Calculated properties

Crystal  Case  Functional  Remark  Result
pristine Mo(110) after an uptake of 4.8 Br atoms nm⁻²  recoil ejection of Br from the surface, individual trajectory of bromine recoiling perpendicularly outward from the very top of the slab, initial kinetic energy 4.395 eV, 3 Br–Mo bonds to the surface, 0 K, 0.84 nm² cell  r2SCAN molecular dynamics  the fragment may still share charge with the slab where its flight was stopped  force pulling the Br back (at 16.59 fs) 1.83 eV/Å; force pulling the Br back (at 35.61 fs) 1.75 eV/Å; force pulling the Br back (at 53.97 fs) 1.42 eV/Å; force pulling the Br back (at 79.98 fs) 1.00 eV/Å; force pulling the Br back (at 111.11 fs) 0.55 eV/Å; force pulling the Br back (at 140.53 fs) 0.34 eV/Å
initially clean asymmetric-dimer Si(100)-p(2×2) with HBr added to a coverage of 5.1 × 10¹⁴ cm⁻²  recoil ejection of Br from the surface, single trajectory, topmost Br bonded to 1 surface Si atom and given 5.062 eV of kinetic energy along the outward normal, 1.18 nm² supercell, T = 0 K  r2SCAN molecular dynamics  -  force pulling the Br back (at 16.19 fs) 2.37 eV/Å; force pulling the Br back (at 33.79 fs) 2.20 eV/Å; force pulling the Br back (at 53.59 fs) 1.92 eV/Å; force pulling the Br back (at 79.99 fs) 1.45 eV/Å; force pulling the Br back (at 112.99 fs) 0.42 eV/Å